Simulation summary

formula  space group  system  theory  result
NbAu$_{2}$  P6/mmm  Mo$_\text{Nb}$ defect, 1 of 9 replaced  LDA (VWN)  density of electronic states g(E) within roughly 0.4 eV on either side of the Fermi level 0.465 states/eV per atom
Zr$_{3}$AlN  Cmcm  Pb$_\text{Zr}$ defect (14-fold site), with 16.7% lead  optB88-vdW  density of electronic states g(E) within roughly 0.4 eV on either side of the Fermi level 0.615 states/eV per atom
BaPdIn  C2/m  (001) face, slab thickness = 11.4 Å  r2SCAN meta-GGA  density of electronic states g(E) within roughly 0.2 eV on either side of the Fermi level 0.582 states/eV per atom
In$_{4}$Al$_{3}$Sb$_{7}$  Cm  Sn$_\text{Sb}$ defect (site 5 of 7), 1 of 21 replaced  r2SCAN meta-GGA  lattice parameter along the a axis 19.73 Å; unit cell dimension b 4.505 Å; c-axis length 11.06 Å; average distance from the impurity site to the 4 nearest atoms 2.764 Å; atomic volume change ΔΩ/Ω$_{0}$ -0.015 %
TaRu$_{3}$  R$\bar{3}$m  (0001) face, slab thickness = 8.8 Å  GGA-PBEsol  E$_{vac}$ − E$_{F}$ 4.68 eV
Ca$_{4}$MgAu  F$\bar{4}$3m  Al$_\text{Mg}$ defect, 1 of 4 replaced  r2SCAN meta-GGA  lattice parameter along the a axis 14.52 Å; average distance from the impurity site to the 12 nearest atoms 3.453 Å; atomic volume change ΔΩ/Ω$_{0}$ -2.292 %
Sr4Bi2Sb  I-42d  Sn substituting for Sb, 1 in 4  vdW-DF3-opt1  density of electronic states g(E) within roughly 0.4 eV on either side of the Fermi level 0.664 states/eV per atom
CaYTeSe  R3m  -  GGA-PBEsol  density of electronic states g(E) within roughly 0.4 eV on either side of the Fermi level 0.382 states/eV per atom
Ga$_{4}$NP$_{3}$  R3m  -  r2SCAN meta-GGA  lattice parameter along the a axis 3.708 Å; c-axis length 36.27 Å
Sc9Bi3C2N  P-3m1  -  GGA-PBEsol  E$_{f}$ -0.87 eV/atom
Mg5ZnGeO8  Immm  -  SCAN+rVV10  E$_{f}$ -2.70 eV/atom
Hf$_{2}$ZrN  Cmmm  (100) face, slab thickness = 4.8 Å  r2SCAN meta-GGA  density of electronic states g(E) within roughly 0.2 eV on either side of the Fermi level 1.088 states/eV per atom
Hf$_{4}$FePt  P4/mcc  (101) face, slab thickness = 6.3 Å  r2SCAN meta-GGA  average nearest-neighbor distance 2.562 Å; extent of the slab's atomic coordinates along the surface normal 4.657 Å; shortest interatomic distance d$_{min}$ 2.448 Å
CaScAuSe$_{3}$  P2$_{1}$/m  In$_\text{Ca}$ defect, 1 of 4 replaced  r2SCAN meta-GGA  lattice parameter along the a axis 8.107 Å; unit cell dimension b 3.932 Å; c-axis length 9.081 Å; average distance from the impurity site to the 7 nearest atoms 3.082 Å; atomic volume change ΔΩ/Ω$_{0}$ 3.287 %
MnFe$_{3}$Se$_{4}$  P$\bar{4}$2m  -  r2SCAN meta-GGA  maximum local spin moment 3.868 μ_B
RhPCl$_{2}$  P3m1  -  vdW-DF2  compression modulus 36 GPa
Be3ZnTeS3  R3m  -  GGA-PBEsol  low-frequency dielectric constant 8.7
TaCrGe  P-62m  -  GGA-PBEsol  E$_{f}$ -0.28 eV/atom
Ba$_{3}$W$_{2}$O$_{9}$  R$\bar{3}$c  Gd$_\text{Ba}$ defect, 1 of 6 replaced  BEEF-vdW  total spin magnetic moment of the cell 6 μ_B; maximum local spin moment 6.554 μ_B
CoNi$_{3}$  P4/mmm  (110) face, slab thickness = 6.9 Å  GGA-PBEsol  net magnetic moment μ 0.93 μB per atom
Ta$_{2}$Ru$_{5}$Al$_{3}$  P$\bar{1}$  -  GGA-PBEsol  density of electronic states g(E) within roughly 0.4 eV on either side of the Fermi level 0.397 states/eV per atom
NaBi$_{2}$TaO$_{6}$  R3  neutral Va$_\text{O}$ defect (2-fold site), simulation box of 40 atoms  DFT-LDA  calculated energy of the lowest unoccupied state relative to the highest occupied state 1.204 eV
Sr$_{2}$NiF$_{6}$  P$\bar{3}$m1  -  LDA+U  maximum local spin moment 1.723 μ_B
Rb$_{3}$O$_{4}$F  I4/mmm  (100) face, slab thickness = 6.1 Å  DFT-LDA  E$_{vac}$ − E$_{F}$ 3.78 eV